Formula & Symmetry & System & Functional & Result & experimental value \\
\hline
hexagonal Al$_2$Te$_3$ & #169 & - & r2SCAN meta-GGA & theoretical density 4.48 g/cm³; E$_{compound}$ − E$_{competing}$ phases 48 meV/atom; energy of cohesion 3.31 eV/atom & Al2Te3 (phase not stated): density = 4.54 g/cm³, cohesive energy = 3.36 eV per atom (heats of formation) \\
orthorhombic Ca$_2$Sc$_3$Ge$_4$ & #62 & - & r2SCAN meta-GGA & theoretical density 4.30 g/cm³; E$_{compound}$ − E$_{competing}$ phases -31 meV/atom; energy of cohesion 4.41 eV/atom; density of states at the Fermi level 0.47 per eV per atom & - \\
cubic CoRhGa$_2$ & #225 & no spin & r2SCAN meta-GGA & theoretical density 9.92 g/cm³; energy of cohesion 4.37 eV/atom; density of states at the Fermi level 0.411 per eV per atom & - \\
PdPbSi & P213 & - & r2SCAN meta-GGA & theoretical density 8.81 g/cm³; E$_{compound}$ − E$_{competing}$ phases 255 meV/atom; energy of cohesion 3.94 eV/atom; density of states at the Fermi level 0.44 per eV per atom & - \\
rhombohedral BiSb$_3$Te$_6$ & #160 & - & r²SCAN+rVV10 & theoretical density 6.62 g/cm³; E$_{compound}$ − E$_{competing}$ phases -4 meV/atom; energy of cohesion 2.74 eV/atom & - \\
NaLiPt4Al8 & R-3m & - & r2SCAN meta-GGA & theoretical density 7.02 g/cm³; E$_{compound}$ − E$_{competing}$ phases 24 meV/atom; energy of cohesion 4.73 eV/atom; density of states at the Fermi level 0.35 per eV per atom & - \\
monoclinic La$_5$Mo$_2$O$_{12}$ & #5 & - & r²SCAN+U & theoretical density 6.07 g/cm³; E$_{compound}$ − E$_{competing}$ phases -3 meV/atom & - \\
FeAlSi & Fdd2 & - & r2SCAN meta-GGA & theoretical density 5.10 g/cm³; energy of cohesion 4.47 eV/atom; density of states at the Fermi level 0.195 per eV per atom & - \\